{"compound": "amorphous SiO₂ surface model (OH coverage = 4.1 nm⁻²)", "system": "band of the C-C stretch of CH2 bonded to C and Si (mixed with the C-C stretch of CH3 bonded to C; rock of CH3 bonded to C; one mode per cell) at the reacting site after the step O-H* + O-Si(nPr)Cl2* → (O)2Si(nPr)Cl* + HCl (earlier: Si(nPr)Cl3 binds at O-H and loses Cl as HCl), cell area 1.5 nm²", "method": "rev-vdW-DF2", "remark": "not checked against measurements; one small patch, and a learned potential made the glass; the product may have lower forms", "IR intensity per cell with the field normal to the surface [km/mol]": 0.7}
{"compound": "adsorbate-free Cu(100)", "system": "band of the Cu-O stretch of O bonded to Cu and Mo (one mode per cell) at the reacting site after the step MoO2Cl2 → MoO2Cl* + Cl*, cell area 1.0 nm²", "method": "rev-vdW-DF2", "remark": "not checked against measurements; the product may have lower forms", "IR intensity per cell with the field normal to the surface [km/mol]": 1.0}
{"compound": "adsorbate-free Ru(0001)", "system": "band of the C-C stretch of CH bonded to two C and Ru (mixed with the bend of CH bonded to two C and Ru; the 2nd highest in wavenumber of 4 such; one mode per cell) at the reacting site after the step C5H5* → C5H4* + H* (earlier: Cp is adsorbed alone), cell area 1.0 nm²", "method": "GGA-PBEsol", "remark": "not checked against measurements; the product may have lower forms", "IR intensity per cell with the field normal to the surface [km/mol]": 0.0}
{"compound": "H/Si₀.₅Ge₀.₅(100)-(2×1) with two H per dimer (one on each atom)", "system": "band of the C-C stretch of CH3 bonded to C (mixed with the N-C stretch of CH2 bonded to C and N; the lower in wavenumber of 2 such; 2 modes per cell) at the reacting site after the step Si-H* + Hf(NEtMe)4 → Si-Hf(NEtMe)3* + HNEtMe, cell area 1.2 nm²", "method": "rev-vdW-DF2", "remark": "not checked against measurements; one random arrangement of the alloy; the product may have lower forms", "IR intensity per cell with the field normal to the surface [km/mol]": 5.6}
{"compound": "amorphous InGaZnO4 with 6.9 OH per nm²", "system": "band of the bend of NH bonded to C and Si (mixed with the antisymmetric deformation of CH3 bonded to C; the higher in wavenumber of 2 such; one mode per cell) at the reacting site before the step O-H* + O-SiH2(NHtBu)* → (O)2SiH2* + tBuNH2 (earlier: SiH2(NHtBu)2 binds at O-H and loses NHtBu as tBuNH2), 1.2 nm² cell", "method": "GGA-PBEsol", "remark": "not checked against measurements; one small patch, and a learned potential made the glass", "IR intensity per cell with the field normal to the surface [km/mol]": 0.2}
{"compound": "Si(111) with a full monolayer of OH groups in on-top sites", "system": "band of the rock of CH3 bonded to Si (the highest in wavenumber of 3 such; 3 modes per cell) at the reacting site after the step O-H* + SiMe3(NMe2) → O-SiMe3* + HNMe2, cell area 1.2 nm²", "method": "GGA-PBEsol", "remark": "not checked against measurements; an idealized termination; the product may have lower forms; rough, from few k-points", "IR band intensity per simulation cell (sum over both field directions parallel to the surface) [km/mol]": 270}
{"compound": "adsorbate-free Rh(111)", "system": "band of the Mo-Cl stretch of Cl bonded to Mo (one mode per cell) at the reacting site before the step MoO2Cl* → MoO2* + Cl* (earlier: MoO2Cl2 dissociates at its bond to Cl), cell area 1.0 nm²", "method": "rev-vdW-DF2", "remark": "not checked against measurements", "IR intensity per cell with the field normal to the surface [km/mol]": 34}
{"compound": "adsorbate-free Ir(111)", "system": "band of the twist of CH2 bonded to two C (mixed with the wag of CH2 bonded to C and Ir; the higher in wavenumber of 2 such; one mode per cell) at the reacting site after the step Ru(EtCp)2 → C14H17Ru* + H* (Ru(EtCp)2 dissociates at a C-H bond of an ethyl's CH3), cell area 1.0 nm²", "method": "GGA-PBEsol", "remark": "not checked against measurements; the product may have lower forms", "IR intensity per cell with the field normal to the surface [km/mol]": 0.3}
{"compound": "hydroxylated (001) face of monoclinic-phase HfO₂ with bridge-bonded OH at an areal density of 7.6 nm⁻²", "system": "band of the Mo-Cl stretch of Cl bonded to Mo (one mode per cell) at the reacting site after the step O-H* + MoO2Cl2 → O-MoO2Cl* + HCl, cell area 1.1 nm²", "method": "GGA-PBEsol", "remark": "not checked against measurements; the product may have lower forms; less sure, as it couples to atoms that were held", "IR intensity per cell with the field normal to the surface [km/mol]": 11}
{"compound": "pristine m-ZrO₂(1̄11) surface", "system": "band of the umbrella of CH3 bonded to N (mixed with the antisymmetric deformation of CH3 bonded to N; antisymmetric deformation of CH3 bonded to Si; 2 modes per cell) at the reacting site after the step SiMe3(NMe2) → SiMe3* + NMe2*, cell area 1.3 nm²", "method": "r²SCAN+rVV10", "remark": "not checked against measurements; the product may have lower forms", "IR intensity per cell with the field normal to the surface [km/mol]": 1.6}
{"compound": "adsorbate-free W(110)", "system": "band of the antisymmetric Ru-C stretch of CH2 bonded to C and Ru (mixed with the skeletal bend at C bonded to three C and Ru; torsion of CH3 bonded to C; 2 modes per cell) at the reacting site after the step Ru(dmbd)(CO)3 → Ru(dmbd)(CO)2* + CO* (dmbd = 2,3-dimethylbutadiene), cell area 1.1 nm²", "method": "r²SCAN+rVV10", "remark": "not checked against measurements; the product may have lower forms", "IR intensity per cell with the field normal to the surface [km/mol]": 0.3}
{"compound": "amorphous Al₂O₃ surface model (OH coverage = 7.2 nm⁻²)", "system": "band of the symmetric Si-C stretch of CH3 bonded to Si (mixed with the Al-O stretch of O bonded to Al and Si; one mode per cell) at the reacting site after the step O-H* + SiMe3(NMe2) → O-SiMe3* + HNMe2, cell area 1.1 nm²", "method": "GGA-PBEsol", "remark": "not checked against measurements; one small patch, and a learned potential made the glass; the product may have lower forms", "IR intensity per cell with the field normal to the surface [km/mol]": 4.2}
{"compound": "adsorbate-free Mo(110)", "system": "band of the B-Cl stretch of Cl bonded to B and Mo (mixed with the symmetric Mo-B stretch of B bonded to two Cl and three Mo; one mode per cell) at the reacting site after the step BCl3 → BCl2* + Cl*, cell area 1.1 nm²", "method": "rev-vdW-DF2", "remark": "not checked against measurements; the product may have lower forms", "IR intensity per cell with the field normal to the surface [km/mol]": 21}
{"compound": "GaN(0001) surface with 75% of the surface Ga sites terminated by OH and 25% by H₂O", "system": "band of the O-H stretch of weakly hydrogen-bonded OH bonded to Ga (the lower in wavenumber of 2 such; 5 modes per cell), cell area 1.0 nm²", "method": "rev-vdW-DF2", "remark": "not checked against measurements; the slab has an unscreened polarization field", "IR intensity per cell with the field normal to the surface [km/mol]": 28}